We ran r2SCAN+rVV10 on WF6 adsorbed on a full inhibitor layer of bis(dimethylamino)dimethylsilane (bound by SiMe2(NMe2)2 + H* → SiC4H12N* + C2H7N; 2.1 per nm²) on a-SiO2 with an OH site density of 4.1 sites/nm² (1.45 nm² of surface per supercell) (remark: not checked against measurements; one patch of a glass that a learned potential made; the slab has a lower form) and found that its molecular adsorption energy (negative if bound) is -0.44 eV.